Simulation summary

Calculations on a neutral As monovacancy (next to 2 Ga and 2 In) in In3Ga5P5As3 (Pmm2) (32-atom supercell, elemental reference states) with DFT-PBEsol yield a formation energy of 2.04 eV.
Calculations on a (110)-oriented surface of MgAuSb (magnesium gold antimonide) (F-43m) (film thickness 6.8 Å) with DFT-HSE06 (remark: doubtful: it includes the strain energy of another functional's geometry) yield a surface energy of 0.69 J/m².